Calculations on SiBr3I on Si-terminated C54-TiSi2(111) with detailed balance with unit sticking on r2SCAN+rVV10//rev-vdW-DF2 (remark: the same calculation in rev-vdW-DF2 missed its lab check on binding energies) yield a log10 of the desorption rate constant in s⁻¹ (200 °C) of 12.4, a log10 of the desorption rate constant in s⁻¹ (300 °C) of 13.1 and a log10 of the desorption rate constant in s⁻¹ (400 °C) of 13.6.
Calculations on NiAs-type IrSn (r2SCAN-relaxed structure) with GGA-PBEsol yield a ballistic conductance per area (across the (0001) plane) of 0.615 ×10¹⁵ S/m², a ballistic conductance per area (across the (10-10) plane) of 0.734 ×10¹⁵ S/m², a ballistic conductance per area (across the (11-20) plane) of 0.721 ×10¹⁵ S/m² and a ballistic conductance per area (across the (10-11) plane) of 0.691 ×10¹⁵ S/m².
With HSE06, we obtain for the complex formed by an aluminum substitutional on silicon and a fluorine substitutional on oxygen (AlSi–FO) in α-quartz SiO2 in P3221 (charge +1, spin 1/2, about C1 symmetry, nucleus: O with 1 Si at 1.65 Å and 1 Al at 1.72 Å, with the most spin) (remark: HSE06, which gave the structure, may spread the hole too far) an isotropic ¹⁷O hyperfine coupling a of -31.5 MHz, an axial ¹⁷O hyperfine coupling b (A∥ = a + 2b) of -76.8 MHz, a net spin on the atom (in its Voronoi cell) of 0.479 electrons, a net s spin on the atom (in its PAW sphere) of 0.008 electrons and a net p spin on the atom (in its PAW sphere) of 0.403 electrons.
Calculations on solid Ti(C13H14Si)(NMe2)2 (C13H14Si has SMILES c1c[cH-]c([Si]2(c3cc[cH-]c3)CCC2)c1) (molecular crystal, SG P-1, 2 f.u./primitive cell, hypothetical packing modeled on the Zr analog) with PBE0-D4//rev-vdW-DF2 (remark: the same calculation in rev-vdW-DF2 missed its lab check on differences between like compounds) yield a static sublimation energy (no vibrations) of 105.0 kJ/mol, a sublimation enthalpy at 298 K (estimated as the static energy minus 2RT) of 100.1 kJ/mol and a D4 dispersion part of the static sublimation energy of 126.6 kJ/mol.
With one-shot HSE06 on r2SCAN+rVV10 orbitals and geometries, we obtain for a c-HfO2 (111) slab in vacuum (Fm-3m, 5 cation layers) (at +3% biaxial strain, bare, held to its symmetry) (remark: not checked against measurements; keeps its phase only while its symmetry is held) a surface energy (mean of both faces, relative to the equally strained crystal) of 1.27 J/m2 and an energy relative to the bulk monoclinic (P21/c) phase without strain of 664.4 meV per cation.
With r2SCAN + T-matrix and Boltzmann transport, we obtain for a ruthenium substitutional on silicon (RuSi) in 4H-SiC in P63mc (4H phase, 1×10²⁰ cm⁻³ neutral defects on Si h sites) (remark: this method missed its lab check) a mean phonon-defect scattering rate from the mass change alone (2 THz) of 0.59 ns⁻¹, a mean phonon-defect scattering rate from the mass change alone (3 THz) of 4.2 ns⁻¹, a mean phonon-defect scattering rate from the mass change alone (4 THz) of 24 ns⁻¹, a mean phonon-defect scattering rate from the mass change alone (6 THz) of 360 ns⁻¹, a mean phonon-defect scattering rate from the mass change alone (8 THz) of 90 ns⁻¹ and a mean phonon-defect scattering rate from the mass change alone (12 THz) of 63 ns⁻¹.
Calculations on MoCl5 adsorbed on AlN(0001) with θ(NH2) = 0.75 and θ(NH3) = 0.25 per top-layer Al atom (surface cell area 1.00 nm²) with rev-vdW-DF2//r2SCAN+rVV10 (remark: not checked against measurements; includes a surface proton's move; the polar slab has an unscreened field) yield a molecular adsorption energy (negative if bound) of -1.12 eV.
Calculations on gaseous Hf(OMe)4(OH2) (name: aquatetramethoxohafnium) with ωB97M-V//ωB97X-D3(BJ) yield a O 2p share of the orbital emptied by vertical ionization of 79 %, a H 1s share of the orbital emptied by vertical ionization of 14 %, a C 2p share of the orbital emptied by vertical ionization of 6 % and a root-mean-square radius of the orbital emptied by vertical ionization of 2.5 Å.